First-principles data

(111) surface of silicon covered by hydrogen atoms, band of the Ge-H stretch of GeH bonded to three Si (2 modes per cell) at the reacting site before the step H* + H* → H2(g) (at two neighbouring top atoms (Ge-H and Ge-H)), cell covering 1.2 square nanometres | rev-vdW-DF2 (remark: not checked against measurements) | infrared intensity (per cell, field normal to the surface): 46 km/mol
α-cristobalite SiO2(101) with 4.9 single silanols per nm², band of the rock of CH2 bonded to two C (the 4th highest in wavenumber of 5 such; one mode per cell) at the reacting site after the step O-H* + Ir(EtCp)(cod) → O-Ir(cod)* + EtCpH (cod = 1,5-cyclooctadiene), 1.6 nm² cell | rev-vdW-DF2 (remark: not checked against measurements; the product may have lower forms) | infrared intensity (per cell, field normal to the surface): 0.1 km/mol